DFT results

crystal, space group, system, functional, remark, formation energy from the elements [eV/atom]
FeNb₂O₆, #12, -, r2SCAN+rVV10, -, -2.57
MoSeTe, Imm2, "sheet, 1 layer", r2SCAN+rVV10+SOC, doubtful: it includes the strain energy of another functional's geometry, -0.44